formula & symmetry & case & method & remark & result & experiment \\
\hline
TaWS2Se2 & P-6m2 & - & optB88-vdW & doubtful & density of states within about 0.4 eV of the Fermi level 0.369 states/eV per atom & - \\
orthorhombic Hf$_{2}$TiCN$_{2}$ & Imm2 & neutral C$_{\mathrm{N}}$ defect (site 2 of 2), 30-atom supercell & WC & - & density of states within about 0.4 eV of the Fermi level 0.291 states/eV per atom & - \\
GeIn$_{2}$Te$_{4}$ & - & neutral In$_{\mathrm{Ge}}$ defect in a sheet, 28-atom supercell & r2SCAN meta-GGA & - & density of states within about 0.4 eV of the Fermi level 0.206 states/eV per atom & - \\
orthorhombic Ru$_{4}$IrCu$_{3}$Al$_{6}$ & Amm2 & - & optB88-vdW & - & density of states within about 0.4 eV of the Fermi level 0.489 states/eV per atom & - \\
orthorhombic CoAgGe$_{2}$ & Pmc2$_{1}$ & - & DFT (PBEsol) & - & density of states within about 0.4 eV of the Fermi level 0.454 states/eV per atom & - \\
rhombohedral ZrTiN$_{2}$ & R-3m & - & RPBE & - & density of states within about 0.4 eV of the Fermi level 0.412 states/eV per atom & - \\
B1 zirconium carbide & - & Ta$_{\mathrm{Zr}}$ defect, 25% Ta doping & DFT (PBE) & - & density of states within about 0.4 eV of the Fermi level 0.219 states/eV per atom & - \\
cubic Ag (silver) & Fm-3m & - & DFT (PBEsol) & - & density of states within about 0.4 eV of the Fermi level 0.302 states/eV per atom; Drude plasma energy (mean over directions) 9.201 eV; resistivity times mean free path, ρλ (mean over directions) 8.335 10⁻¹⁶ Ω m² & plasma energy = 9.17 eV (Drude fit to measured dielectric function) \\
1T-titanium disulfide & P-3m1 & at a (0001) biaxial strain of +1.5% & rSCAN & - & density of states within about 0.4 eV of the Fermi level 0.140 states/eV per atom & - \\
rhombohedral NbSSe & R3m & P$_{\mathrm{S}}$ defect, 8.33% P doping & GFN1-xTB (tight binding) & - & density of states within about 0.4 eV of the Fermi level 0.920 states/eV per atom & - \\
tetragonal ZrV$_{2}$H$_{4}$ & I4$_{1}$/a & - & DFT (PBE) & - & density of states within about 0.4 eV of the Fermi level 0.513 states/eV per atom & - \\
monoclinic CuAl$_{7}$ & C2/m & - & optB88-vdW & - & density of states within about 0.4 eV of the Fermi level 0.358 states/eV per atom & - \\
hexagonal Pd$_{4}$ZrSi & P-6 & - & DFT (PBE) & - & density of states within about 0.4 eV of the Fermi level 0.414 states/eV per atom & - \\
monoclinic ZrHfSi$_{2}$ & P2$_{1}$/m & In$_{\mathrm{Si}}$ defect (next to 3 Hf, 2 Si and 4 Zr), 1/16 substitution & DFT (PBEsol) & - & density of states within about 0.4 eV of the Fermi level 0.312 states/eV per atom & - \\
orthorhombic Mg$_{14}$HfSn & Amm2 & neutral O$_{\mathrm{i}}$ defect, 32-atom supercell & DFT-LDA & - & density of states within about 0.4 eV of the Fermi level 0.455 states/eV per atom & - \\
hexagonal AgBa$_{3}$N & P6$_{3}$/mmc & - & WC & doubtful & density of states within about 0.4 eV of the Fermi level 0.729 states/eV per atom & - \\